First-principles data

[PBEsol+D3(BJ)] SiGeO4 in Pnc2 (remark: doubtful: it includes the strain energy of another functional's geometry): ΔEf = -2.31 eV atom⁻¹
[PBEsol] L21 MnNi2Si, neutral antisite manganese on the silicon sublattice, 32-atom simulation cell: N(E) within ~0.4 eV of EF = 0.728 states/eV per atom, spin polarisation near the Fermi level = -30.80 %, total magnetic moment per cell = 34.27 μ_B, maximum site-projected spin moment = 3.462 μ_B
[PBE] InScO3 (11-20) in R3c, 10.9 Å thick film: electron affinity = 4.57 eV
[PBE+D3(BJ)] Bi2Sb4Te9 in Cm, sheet, 1 layer: ΔEf = -0.07 eV atom⁻¹
[vdW-DF-cx] CoNi3Si4 in P2_1/m: N(E) within ~0.4 eV of EF = 0.295 states/eV per atom
[HSE06@PBE] Si3As3N (0001) in P6_3/m, 3.8 Å thick film: calculated energy band gap = 2.87 eV
[r2SCAN+D3(BJ)] WMoS2Te2 in Cm, two-dimensional (2D) nanosheet, 1 layer thick: cleavage energy = 0.40 J/m²
[rSCAN] rutile TiO2 (100), 9.2 Å thick film: electron affinity = 5.32 eV [experimental value: TiO2 (rutile, P42/mnm): electron affinity = 3.9 eV (approximate)]